{"compound": "Hf2ZrTi2N5", "space_group": "C2/m", "system": "Nb atom occupying a Ti lattice site, 1 out of 6", "method": "PBEsol", "density of states within about 0.4 eV of the Fermi energy [states/eV per atom]": 0.373}
{"compound": "SrPbTi2O6", "space_group": "I-42m", "method": "RPBE", "remark": "doubtful", "V/N [Å3/atom]": 13}
{"compound": "Nb5Te4", "space_group": "I4/m", "system": "(001) face, 3.6 Å thick", "method": "PET-OMat-S (machine-learned potential)", "surface energy σ [J m-2]": 1.1}
{"compound": "wurtzite GaSb", "space_group": "P63mc", "system": "(10-10) surface, 7.6 Å film", "method": "PBE", "ionisation energy [eV]": 4.6, "observed": "GaSb (F-43m): ionisation energy 4.91 eV"}